Calculated properties

[r2SCAN meta-GGA] AuPd2Se3 in P-3m1: spectral reflectance R(λ) at 450 nm = 62 %, spectral reflectance R(λ) at 550 nm = 62 %, spectral reflectance R(λ) at 633 nm = 62 %, spectral reflectance R(λ) at 650 nm = 61 %